Simulation summary

| crystal | space group | theory | cell volume per atom [Å3/atom] |
|---|---|---|---|
| tetragonal RbHgBi | P4/nmm | DFT (r2SCAN) | 37.4 |